Calculated properties

amorphous 1:4:1 indium-gallium-zinc oxide, Ga atom (bonded to 4 O; to 5 O without the defect; 2.28 Å from the defect) at an O vacancy (charge +2; the missing O was bonded to 3 Ga; nearest metals Ga at 1.8 Å, Ga at 2.1 Å, Ga at 2.3 Å, In at 2.8 Å and Ga at 3.3 Å)
functional: r2SCAN
remark: not checked against measurements; a learned potential made the glass; includes a lasting rearrangement of the glass; without the cell's charged background, about 0.2 eV higher per unit of positive charge; with the core hole its sign may differ
initial-state Ga 1s binding-energy shift (relative to its element's mean in the defect-free film): 0.22 eV
initial-state Ga 1s binding-energy shift (relative to the same atom without the defect): 0.56 eV

amorphous Ga₂O₃, Ga atom (bonded to 5 O; 1.92 Å from the defect) at an O vacancy (charge +2; the missing O was bonded to 3 Ga; nearest metals Ga at 1.9 Å, Ga at 2.1 Å, Ga at 2.3 Å, Ga at 3.0 Å and Ga at 3.1 Å)
functional: r2SCAN
remark: not checked against measurements; a learned potential made the glass; includes a lasting rearrangement of the glass; without the cell's charged background, about 0.2 eV higher per unit of positive charge; with the core hole its sign may differ
initial-state Ga 1s binding-energy shift (relative to its element's mean in the defect-free film): 0.34 eV
initial-state Ga 1s binding-energy shift (relative to the same atom without the defect): -0.14 eV

Ga-Zn-O in the amorphous phase (Ga:Zn at. ratio 1:2), Ga atom (bonded to 5 O; 3.80 Å from the defect) at an O vacancy holding two H (charge +2; as one H on metal and a hydroxyl; the missing O was bonded to 2 Ga and 1 Zn; nearest metals Ga at 1.8 Å, Ga at 1.9 Å, Zn at 2.3 Å, Zn at 2.7 Å and Zn at 3.6 Å)
functional: r2SCAN
remark: not checked against measurements; a learned potential made the glass; without the cell's charged background, about 0.2 eV higher per unit of positive charge; with the core hole its sign may differ
initial-state Ga 1s binding-energy shift (relative to its element's mean in the defect-free film): 0.30 eV
initial-state Ga 1s binding-energy shift (relative to the same atom without the defect): 0.16 eV

amorphous InGaZnO4, Ga atom (neighbours O at 1.83, 1.86, 1.87, 2.04 and 2.06 Å; nearest metal Ga at 2.82 Å), defect-free, quenched sample 3
functional: r2SCAN
remark: not checked against measurements; a learned potential made the glass
initial-state Ga 1s binding-energy shift (relative to its element's mean in the defect-free film): -0.25 eV

amorphous In-Ga oxide (In:Ga = 2:1), Ga atom (bonded to 5 O; 3.27 Å from the defect) at interstitial H (charge -1; as a hydroxyl; nearest metals In at 2.4 Å, In at 2.5 Å, In at 2.6 Å, Ga at 2.8 Å and In at 3.1 Å)
functional: r2SCAN
remark: not checked against measurements; a learned potential made the glass; the structure isn't a minimum in HSE06; it may ionize in a larger cell; metals trap two of the electrons, and in HSE06 such forms are almost never as stable as charge +1; without the cell's charged background, about 0.2 eV higher per unit of positive charge; with the core hole its sign may differ
initial-state Ga 1s binding-energy shift (relative to its element's mean in the defect-free film): -0.29 eV
initial-state Ga 1s binding-energy shift (relative to the same atom without the defect): -0.12 eV

amorphous 1:3:2 indium-gallium-zinc oxide, Ga atom (bonded to 4 O; 3.64 Å from the defect) at interstitial H (charge +1; as a hydroxyl; nearest metals Ga at 2.3 Å, Zn at 2.7 Å, In at 2.7 Å, Ga at 2.9 Å and In at 2.9 Å)
functional: r2SCAN
remark: not checked against measurements; a learned potential made the glass; without the cell's charged background, about 0.2 eV higher per unit of positive charge; with the core hole its sign may differ
initial-state Ga 1s binding-energy shift (relative to its element's mean in the defect-free film): -0.13 eV
initial-state Ga 1s binding-energy shift (relative to the same atom without the defect): 0.07 eV

In-Ga-O in the amorphous phase (In:Ga at. ratio 3:1), Ga atom (bonded to 4 O; 2.75 Å from the defect) at an O vacancy holding one H (charge -1; as H on metal; the missing O was bonded to 1 In and 2 Ga; nearest metals Ga at 1.7 Å, Ga at 1.9 Å, In at 2.0 Å, In at 3.2 Å and Ga at 3.2 Å)
functional: r2SCAN
remark: not checked against measurements; a learned potential made the glass; it may ionize in a larger cell; metals trap two of the electrons, and in HSE06 such forms are almost never as stable as charge +1; without the cell's charged background, about 0.2 eV higher per unit of positive charge; with the core hole its sign may differ
initial-state Ga 1s binding-energy shift (relative to its element's mean in the defect-free film): -0.27 eV
initial-state Ga 1s binding-energy shift (relative to the same atom without the defect): -0.06 eV

Ga-Zn-O in the amorphous phase (Ga:Zn at. ratio 2:1), Ga atom (bonded to 4 O; 2.39 Å from the defect) at an O vacancy holding one H (charge -1; as H on metal; the missing O was bonded to 3 Ga; nearest metals Ga at 1.8 Å, Ga at 2.4 Å, Ga at 2.5 Å, Ga at 2.6 Å and Zn at 3.0 Å)
functional: r2SCAN
remark: not checked against measurements; a learned potential made the glass; metals trap two of the electrons, and in HSE06 such forms are almost never as stable as charge +1; without the cell's charged background, about 0.2 eV higher per unit of positive charge; with the core hole its sign may differ
initial-state Ga 1s binding-energy shift (relative to its element's mean in the defect-free film): -0.58 eV
initial-state Ga 1s binding-energy shift (relative to the same atom without the defect): -0.23 eV

amorphous In-Ga oxide (In:Ga = 1:5), Ga atom (bonded to 4 O; 2.52 Å from the defect) at interstitial H (charge -1; as a hydroxyl; nearest metals Ga at 2.5 Å, Ga at 2.5 Å, Ga at 2.7 Å, Ga at 3.0 Å and Ga at 3.1 Å)
functional: r2SCAN
remark: not checked against measurements; a learned potential made the glass; metals trap two of the electrons, and in HSE06 such forms are almost never as stable as charge +1; includes a lasting rearrangement of the glass; without the cell's charged background, about 0.2 eV higher per unit of positive charge; with the core hole its sign may differ
initial-state Ga 1s binding-energy shift (relative to its element's mean in the defect-free film): 0.01 eV
initial-state Ga 1s binding-energy shift (relative to the same atom without the defect): -0.03 eV

Ga-Zn-O in the amorphous phase (Ga:Zn at. ratio 1:1), Ga atom (bonded to 5 O; 3.79 Å from the defect) at an O vacancy holding one H (charge -1; as H on metal; the missing O was bonded to 2 Ga and 2 Zn; nearest metals Ga at 1.3 Å, Zn at 1.8 Å, Zn at 2.1 Å, Zn at 3.2 Å and Zn at 3.4 Å)
functional: r2SCAN
remark: not checked against measurements; a learned potential made the glass; metals trap two of the electrons, and in HSE06 such forms are almost never as stable as charge +1; without the cell's charged background, about 0.2 eV higher per unit of positive charge; with the core hole its sign may differ
initial-state Ga 1s binding-energy shift (relative to its element's mean in the defect-free film): -0.49 eV
initial-state Ga 1s binding-energy shift (relative to the same atom without the defect): -0.10 eV

amorphous 3:1:2 indium-gallium-zinc oxide, Ga atom (bonded to 5 O; 2.43 Å from the defect) at an O vacancy holding two H (charge +2; as one H on metal and a hydroxyl; the missing O was bonded to 2 In and 1 Ga; nearest metals In at 2.1 Å, In at 2.4 Å, Ga at 2.4 Å, Ga at 3.2 Å and Zn at 3.5 Å)
functional: r2SCAN
remark: not checked against measurements; a learned potential made the glass; without the cell's charged background, about 0.2 eV higher per unit of positive charge; with the core hole its sign may differ
initial-state Ga 1s binding-energy shift (relative to its element's mean in the defect-free film): 0.15 eV
initial-state Ga 1s binding-energy shift (relative to the same atom without the defect): 0.29 eV

amorphous 2:1:2 indium-gallium-zinc oxide, Ga atom (bonded to 5 O; 2.60 Å from the defect) at interstitial H (charge -1; as a hydroxyl; nearest metals Zn at 2.4 Å, Ga at 2.5 Å, Ga at 2.6 Å, In at 2.8 Å and Ga at 2.8 Å)
functional: r2SCAN
remark: not checked against measurements; a learned potential made the glass; the structure isn't a minimum in HSE06; it may ionize in a larger cell; metals trap two of the electrons, and in HSE06 such forms are almost never as stable as charge +1; includes a lasting rearrangement of the glass; without the cell's charged background, about 0.2 eV higher per unit of positive charge; with the core hole its sign may differ
initial-state Ga 1s binding-energy shift (relative to its element's mean in the defect-free film): 0.26 eV
initial-state Ga 1s binding-energy shift (relative to the same atom without the defect): -0.01 eV

amorphous 1:2:1 indium-gallium-zinc oxide, Ga atom (neighbours O at 1.85, 1.96 and 1.99 Å; H at 1.55 Å; nearest metal Zn at 3.15 Å; 1.55 Å from the defect) at an O vacancy holding one H (charge +1; as H on metal; the missing O was bonded to 3 Ga; nearest metals Ga at 1.7 Å, Ga at 2.7 Å, Zn at 3.2 Å, Ga at 3.3 Å and Zn at 3.5 Å)
functional: r2SCAN
remark: not checked against measurements; a learned potential made the glass; without the cell's charged background, about 0.2 eV higher per unit of positive charge; with the core hole its sign may differ
initial-state Ga 1s binding-energy shift (relative to its element's mean in the defect-free film): 0.26 eV
initial-state Ga 1s binding-energy shift (relative to the same atom without the defect): -0.05 eV

amorphous In-Ga-Zn oxide (In:Ga:Zn = 3:2:1), Ga atom (neighbours O at 1.87, 1.91, 1.93 and 2.31 Å; H at 1.56 Å; nearest metal Ga at 2.97 Å; 1.56 Å from the defect) at interstitial H (charge -1; as H on metal; nearest metals Ga at 1.6 Å, In at 2.5 Å, In at 2.7 Å, Ga at 3.2 Å and Ga at 3.3 Å)
functional: r2SCAN
remark: not checked against measurements; a learned potential made the glass; usually not the lowest form at this charge; includes a lasting rearrangement of the glass; without the cell's charged background, about 0.2 eV higher per unit of positive charge; with the core hole its sign may differ
initial-state Ga 1s binding-energy shift (relative to its element's mean in the defect-free film): 0.00 eV
initial-state Ga 1s binding-energy shift (relative to the same atom without the defect): -0.35 eV

In-Ga-O in the amorphous phase (In:Ga at. ratio 1:2), Ga atom (bonded to 4 O; 2.93 Å from the defect) at interstitial H (charge -1; as a hydroxyl; nearest metals In at 2.6 Å, In at 2.8 Å, Ga at 2.9 Å, Ga at 3.0 Å and Ga at 3.4 Å)
functional: r2SCAN
remark: not checked against measurements; a learned potential made the glass; metals trap two of the electrons, and in HSE06 such forms are almost never as stable as charge +1; without the cell's charged background, about 0.2 eV higher per unit of positive charge; with the core hole its sign may differ
initial-state Ga 1s binding-energy shift (relative to its element's mean in the defect-free film): -0.46 eV
initial-state Ga 1s binding-energy shift (relative to the same atom without the defect): -0.22 eV

amorphous In-Ga-Zn oxide (In:Ga:Zn = 1:3:6), Ga atom (bonded to 4 O; 2.94 Å from the defect) at interstitial H (charge -1; as H on metal; nearest metals Ga at 1.6 Å, In at 2.4 Å, Zn at 2.9 Å, Ga at 2.9 Å and Ga at 3.0 Å)
functional: r2SCAN
remark: not checked against measurements; a learned potential made the glass; usually not the lowest form at this charge; without the cell's charged background, about 0.2 eV higher per unit of positive charge; with the core hole its sign may differ
initial-state Ga 1s binding-energy shift (relative to its element's mean in the defect-free film): -0.28 eV
initial-state Ga 1s binding-energy shift (relative to the same atom without the defect): 0.09 eV